{"compound": "low-density amorphous InGaZnO4 (5.24 g/cm³)", "system": "O atom (bonded to 3 In; to 4 In without the defect; 3.00 Å from the defect) at an O vacancy holding one H (charge -1; as H on metal; the missing O was bonded to 2 In and 1 Ga; nearest metals In at 1.6 Å, In at 2.0 Å, In at 2.9 Å, In at 3.5 Å and Ga at 3.5 Å)", "method": "LAK on r2SCAN geometries", "remark": "such values missed their lab check; a learned potential made the glass; metals trap two of the electrons, and in HSE06 such forms are almost never as stable as charge +1", "electric quadrupole coupling constant C_Q of the O-17 nucleus [MHz]": 5.15}